1. AlCr$_3$V in Cm: r2SCAN V 3d PDOS at E$_F$ (states/eV/V atom) 0.88, Cr 3d PDOS at E$_F$ (states/eV/Cr atom) 0.53, Al 3p PDOS at E$_F$ (states/eV/Al atom) 0.26
2. Co$_4$IrTi$_5$ in P4/mmm: r2SCAN Ti 3d PDOS at E$_F$ (states/eV/Ti atom) 0.74, Co 3d PDOS at E$_F$ (states/eV/Co atom) 0.18, Ir 5d PDOS at E$_F$ (states/eV/Ir atom) 0.19
3. Se$_6$Y$_5$ in C2/m: r2SCAN+rVV10 Y 4d PDOS at E$_F$ (states/eV/Y atom) 0.72, Se 4p PDOS at E$_F$ (states/eV/Se atom) 0.075
4. BaAm2S4 in Pnma: r2SCAN+rVV10 Ba 5d PDOS at E$_F$ (states/eV/Ba atom) 0.066, Am 6d PDOS at E$_F$ (states/eV/Am atom) 0.064, Am 5f PDOS at E$_F$ (states/eV/Am atom) 1.29, S 3p PDOS at E$_F$ (states/eV/S atom) 0.18
5. Br$_{12}$Cs$_3$Sn$_4$ in Im$\bar{3}$m: r2SCAN+rVV10 Sn 5s PDOS at E$_F$ (states/eV/Sn atom) 0.20, Sn 5p PDOS at E$_F$ (states/eV/Sn atom) 0.084, Br 4p PDOS at E$_F$ (states/eV/Br atom) 0.095
6. AuCa$_2$Pd$_3$Sn$_4$ in P$\bar{4}$m2: r2SCAN Ca 3d PDOS at E$_F$ (states/eV/Ca atom) 0.36, Pd 4d PDOS at E$_F$ (states/eV/Pd atom) 0.22, Au 5d PDOS at E$_F$ (states/eV/Au atom) 0.12, Sn 5s PDOS at E$_F$ (states/eV/Sn atom) 0.054, Sn 5p PDOS at E$_F$ (states/eV/Sn atom) 0.49
7. La$_7$PtRh$_4$ in Cm: r2SCAN La 5d PDOS at E$_F$ (states/eV/La atom) 0.74, La 4f PDOS at E$_F$ (states/eV/La atom) 0.071, Rh 4d PDOS at E$_F$ (states/eV/Rh atom) 0.14, Pt 5d PDOS at E$_F$ (states/eV/Pt atom) 0.061
8. Au$_8$Ni$_4$Sr in I4/mmm: r2SCAN Sr 4d PDOS at E$_F$ (states/eV/Sr atom) 0.20, Ni 3d PDOS at E$_F$ (states/eV/Ni atom) 1.08, Au 5d PDOS at E$_F$ (states/eV/Au atom) 0.10
9. PtSn6Sb in C2/m: r2SCAN Pt 5d PDOS at E$_F$ (states/eV/Pt atom) 0.17, Sn 5s PDOS at E$_F$ (states/eV/Sn atom) 0.056, Sn 5p PDOS at E$_F$ (states/eV/Sn atom) 0.38, Sb 5s PDOS at E$_F$ (states/eV/Sb atom) 0.063, Sb 5p PDOS at E$_F$ (states/eV/Sb atom) 0.12
10. AuNb$_3$Ta$_3$ in P$\bar{1}$: r2SCAN Ta 5d PDOS at E$_F$ (states/eV/Ta atom) 0.84, Nb 4d PDOS at E$_F$ (states/eV/Nb atom) 0.79, Au 5d PDOS at E$_F$ (states/eV/Au atom) 0.21
11. Sr3CaNi in P21/m: r2SCAN Sr 4d PDOS at E$_F$ (states/eV/Sr atom) 0.60, Ca 3d PDOS at E$_F$ (states/eV/Ca atom) 0.46, Ni 3d PDOS at E$_F$ (states/eV/Ni atom) 0.52
12. B20 cobalt monosilicide: r2SCAN Co 3d PDOS at E$_F$ (states/eV/Co atom) 0.24, Si 3p PDOS at E$_F$ (states/eV/Si atom) 0.034
13. Al$_9$Ru$_2$Sr in P6/mmm: r2SCAN Sr 4d PDOS at E$_F$ (states/eV/Sr atom) 0.15, Ru 4d PDOS at E$_F$ (states/eV/Ru atom) 0.45, Al 3p PDOS at E$_F$ (states/eV/Al atom) 0.31
14. AsHf$_2$Ni in P2$_1$/m: r2SCAN Hf 5d PDOS at E$_F$ (states/eV/Hf atom) 0.70, Ni 3d PDOS at E$_F$ (states/eV/Ni atom) 0.48, As 4s PDOS at E$_F$ (states/eV/As atom) 0.009, As 4p PDOS at E$_F$ (states/eV/As atom) 0.071
15. B$_4$CrNb$_5$Ru$_{10}$ in P4/m: r2SCAN Nb 4d PDOS at E$_F$ (states/eV/Nb atom) 0.40, Cr 3d PDOS at E$_F$ (states/eV/Cr atom) 1.01, Ru 4d PDOS at E$_F$ (states/eV/Ru atom) 0.24, B 2p PDOS at E$_F$ (states/eV/B atom) 0.061
16. AlFeMnSi in Pmmm: r2SCAN Mn 3d PDOS at E$_F$ (states/eV/Mn atom) 0.48, Fe 3d PDOS at E$_F$ (states/eV/Fe atom) 0.43, Al 3p PDOS at E$_F$ (states/eV/Al atom) 0.079, Si 3p PDOS at E$_F$ (states/eV/Si atom) 0.12
17. CuGeU in P$\bar{6}$m2: r2SCAN U 6d PDOS at E$_F$ (states/eV/U atom) 0.44, U 5f PDOS at E$_F$ (states/eV/U atom) 1.45, Cu 3d PDOS at E$_F$ (states/eV/Cu atom) 0.087, Ge 4s PDOS at E$_F$ (states/eV/Ge atom) 0.009, Ge 4p PDOS at E$_F$ (states/eV/Ge atom) 0.18
18. PtRu in Pmmn: r2SCAN Ru 4d PDOS at E$_F$ (states/eV/Ru atom) 0.96, Pt 5d PDOS at E$_F$ (states/eV/Pt atom) 0.65
19. CClPu in C2/m: r2SCAN+rVV10 Pu 6d PDOS at E$_F$ (states/eV/Pu atom) 0.034, Pu 5f PDOS at E$_F$ (states/eV/Pu atom) 0.46, C 2p PDOS at E$_F$ (states/eV/C atom) 0.026, Cl 3p PDOS at E$_F$ (states/eV/Cl atom) 0.011
20. Mg4PtAu in R-3m: r2SCAN Pt 5d PDOS at E$_F$ (states/eV/Pt atom) 0.11, Au 5d PDOS at E$_F$ (states/eV/Au atom) 0.029
21. Nb$_5$V in Cmmm: r2SCAN Nb 4d PDOS at E$_F$ (states/eV/Nb atom) 0.99, V 3d PDOS at E$_F$ (states/eV/V atom) 1.01
22. MoNi9In2 in P4/mmm: r2SCAN Mo 4d PDOS at E$_F$ (states/eV/Mo atom) 0.75, Ni 3d PDOS at E$_F$ (states/eV/Ni atom) 0.30, In 5s PDOS at E$_F$ (states/eV/In atom) 0.026, In 5p PDOS at E$_F$ (states/eV/In atom) 0.15
23. LaPd$_2$Rh$_3$ in P6/mmm: r2SCAN La 5d PDOS at E$_F$ (states/eV/La atom) 0.22, La 4f PDOS at E$_F$ (states/eV/La atom) 0.044, Rh 4d PDOS at E$_F$ (states/eV/Rh atom) 1.08, Pd 4d PDOS at E$_F$ (states/eV/Pd atom) 0.40
24. Au$_2$NbPd$_6$ in P4$_2$/mnm: r2SCAN Nb 4d PDOS at E$_F$ (states/eV/Nb atom) 0.81, Pd 4d PDOS at E$_F$ (states/eV/Pd atom) 0.33, Au 5d PDOS at E$_F$ (states/eV/Au atom) 0.13